Calculated properties

CrWF6 [R-3]
functional: r2SCAN+U
rms displacement at 298 K (Cr, c): 0.072 Å
rms displacement at 298 K (Cr, perpendicular to c): 0.077 Å
rms displacement at 298 K (W, c): 0.071 Å
rms displacement at 298 K (W, perpendicular to c): 0.075 Å
rms displacement at 298 K (F, c): 0.114 Å
rms displacement at 298 K (F, perpendicular to c): 0.107 Å

MgMn<sub>2</sub>(BO<sub>3</sub>)<sub>2</sub> [R-3, rhombohedral]
functional: r2SCAN+U
rms displacement at 298 K (O, c): 0.099 Å
rms displacement at 298 K (O, perpendicular to c): 0.075 Å

Be<sub>2</sub>SeS [P-4m2, tetragonal]
functional: r2SCAN
rms displacement at 298 K (Be, c): 0.088 Å
rms displacement at 298 K (Be, perpendicular to c): 0.087 Å
rms displacement at 298 K (Se, c): 0.072 Å
rms displacement at 298 K (Se, perpendicular to c): 0.071 Å
rms displacement at 298 K (S, c): 0.073 Å
rms displacement at 298 K (S, perpendicular to c): 0.073 Å

Na3LiZnTeO6 [C2]
functional: r2SCAN
rms displacement at 298 K (Zn, a): 0.074 Å
rms displacement at 298 K (Zn, b): 0.073 Å
rms displacement at 298 K (Zn, c): 0.087 Å
rms displacement at 298 K (Te, a): 0.058 Å
rms displacement at 298 K (Te, b): 0.057 Å
rms displacement at 298 K (Te, c): 0.062 Å

chalcopyrite AGSe
functional: r2SCAN+rVV10
rms displacement at 298 K (Ag, c): 0.192 Å
rms displacement at 298 K (Ag, perpendicular to c): 0.191 Å
rms displacement at 298 K (Ga, c): 0.122 Å
rms displacement at 298 K (Ga, perpendicular to c): 0.119 Å
rms displacement at 298 K (Se, c): 0.147 Å
rms displacement at 298 K (Se, perpendicular to c): 0.124 Å

niobium dioxide [P2<sub>1</sub>/c, monoclinic]
functional: r2SCAN
rms displacement at 298 K (Nb, a): 0.056 Å
rms displacement at 298 K (Nb, b): 0.054 Å
rms displacement at 298 K (Nb, c): 0.052 Å
rms displacement at 298 K (O, a): 0.071 Å
rms displacement at 298 K (O, b): 0.073 Å
rms displacement at 298 K (O, c): 0.070 Å

Ca<sub>3</sub>Pd<sub>4</sub>Ge<sub>4</sub> [Immm, orthorhombic]
functional: r2SCAN
rms displacement at 298 K (Ca, a): 0.103 Å
rms displacement at 298 K (Ca, b): 0.109 Å
rms displacement at 298 K (Ca, c): 0.106 Å
rms displacement at 298 K (Pd, a): 0.112 Å
rms displacement at 298 K (Pd, b): 0.095 Å
rms displacement at 298 K (Pd, c): 0.095 Å

RuAsP [P2/m]
functional: r2SCAN
rms displacement at 298 K (Ru, a): 0.051 Å
rms displacement at 298 K (Ru, b): 0.048 Å
rms displacement at 298 K (Ru, c): 0.050 Å
rms displacement at 298 K (As, a): 0.054 Å
rms displacement at 298 K (As, b): 0.061 Å
rms displacement at 298 K (As, c): 0.055 Å

CaBi<sub>2</sub>Se<sub>4</sub> [R-3m, rhombohedral]
functional: r2SCAN+rVV10
rms displacement at 298 K (Ca, c): 0.110 Å
rms displacement at 298 K (Ca, perpendicular to c): 0.101 Å
rms displacement at 298 K (Bi, c): 0.120 Å
rms displacement at 298 K (Bi, perpendicular to c): 0.105 Å
rms displacement at 298 K (Se, c): 0.107 Å
rms displacement at 298 K (Se, perpendicular to c): 0.105 Å

SRO [C2/m, monoclinic]
functional: r2SCAN
rms displacement at 298 K (Sr, a): 0.078 Å
rms displacement at 298 K (Sr, b): 0.068 Å
rms displacement at 298 K (Sr, c): 0.087 Å
rms displacement at 298 K (Ru, a): 0.057 Å
rms displacement at 298 K (Ru, b): 0.050 Å
rms displacement at 298 K (Ru, c): 0.053 Å

Na<sub>2</sub>ZnS<sub>2</sub> [Ibam, orthorhombic]
functional: r2SCAN
rms displacement at 298 K (S, a): 0.127 Å
rms displacement at 298 K (S, b): 0.121 Å
rms displacement at 298 K (S, c): 0.118 Å

delafossite LaCuO<sub>2</sub>
functional: r2SCAN
rms displacement at 298 K (La, c): 0.126 Å
rms displacement at 298 K (La, perpendicular to c): 0.074 Å
rms displacement at 298 K (Cu, c): 0.086 Å
rms displacement at 298 K (Cu, perpendicular to c): 0.129 Å
rms displacement at 298 K (O, c): 0.090 Å
rms displacement at 298 K (O, perpendicular to c): 0.104 Å